Computed values

the dissociation of adsorbed BH2 into adsorbed BH and H on Mo(111) was studied in optB88-vdW//rev-vdW-DF2 (remark: the same calculation in rev-vdW-DF2 missed its lab check), where its activation barrier relative to the adsorbed reactant equals 0.49 eV.
Within optB88-vdW//rev-vdW-DF2, decomposition of surface-bound CN into carbon and N adatoms on Ru(0001) (remark: the same calculation in rev-vdW-DF2 missed its lab check; the barrier may be too low, as DFT didn't follow the whole path) is found to have an activation barrier relative to the adsorbed reactant of 1.42 eV.